formula  system  theory  remark  optical effective mass along a (undoped host with as many electrons in rigid bands) [m_e]  optical effective mass along b (undoped host with as many electrons in rigid bands) [m_e]  optical effective mass along c (undoped host with as many electrons in rigid bands) [m_e]
Zr-doped MgZnO2 (Pmc2₁) with 3.12% of the Mg sites replaced by Zr (6.6×10²⁰ cm⁻³)  ordered alloy supercell, periodic charge-neutral doping, pristine r2SCAN lattice constants, SOC not included  TASK on r2SCAN geometries  the same calculation in HSE06 missed its lab check  0.502  0.531  0.513